Computed values

transition-state theory on rev-vdW-DF2//r²SCAN+rVV10 gives the reaction MoO2Cl2 → MoO2Cl* + Cl* at a full inhibitor layer of butanethiol (bound by BuSH + F* → C4H9S* + HF; 4.2 per nm²) on a-HfO2 with 6.7 F/nm² (in-plane cell area 1.19 nm², pressure of the gas 10 Pa) (remark: not checked against measurements; from a constrained structure, not a true saddle; one patch of a glass that a learned potential made; other bonds change too; the product can fall back, so it assumes a further step that takes 1 s; the slab has a lower form; with estimated vibrations) a log10 of the site-normalized net reaction rate in s⁻¹ at 250 °C, with competing channels neglected of -14.4, a log10 of the site-normalized net reaction rate in s⁻¹ at 400 °C, with competing channels neglected of -14.2 and a log10 of the site-normalized net reaction rate in s⁻¹ at 550 °C, with competing channels neglected of -14.0. optB88-vdW//r²SCAN+rVV10 predicts that the reaction O-[C4H12NSi]* + Ru(EtCp)2 → O-Ru(EtCp)* + [C4H12NSi]EtCp (Ru(EtCp)2 = bis(ethylcyclopentadienyl)ruthenium) at a full inhibitor layer of bis(dimethylamino)dimethylsilane (bound by SiMe2(NMe2)2 + H* → SiC4H12N* + C2H7N; 2.0 per nm²) on a-MoO3 with 4.1 OH/nm² (Mo native oxide model) (cell footprint 1.46 nm²) (remark: not checked against measurements; a structure isn't fully relaxed; from a constrained structure, not a true saddle; one patch of a glass that a learned potential made) has an ETS relative to the separated reactants of 1.91 eV and an activation barrier from the adsorbed state of 2.91 eV. rev-vdW-DF2//r²SCAN+rVV10 predicts that the reaction F* + Hf(NEtMe)4 → NEtMe* + HfF(NEtMe)3 (Hf(NEtMe)4 = tetrakis(ethylmethylamido)hafnium) on a-Al2O3 with 7.2 F/nm² (cell footprint 2.22 nm²) (remark: not checked against measurements; one patch of a glass that a learned potential made; the slab has a lower form) has an E(adsorbed products) − E(separated reactants) of -1.14 eV, an energy of the separated products relative to the separated reactants of -0.28 eV and a desorption energy of the gaseous by-product of 0.86 eV. transition-state theory on rev-vdW-DF2//r²SCAN+rVV10 gives tricarbonyl(trimethylenemethane)ruthenium adsorbed on a full inhibitor layer of 1-hexene (bound by BuCHCH2 → C6H11* + ½ H2; 2.7 per nm²), less one molecule per cell, on clean Cu(111) (cell footprint 1.48 nm²) (remark: not checked against measurements; the inhibitors move aside, over an unknown barrier; with estimated vibrations) a log10 of the molecular desorption rate constant in s⁻¹ at 150 °C of 12.6.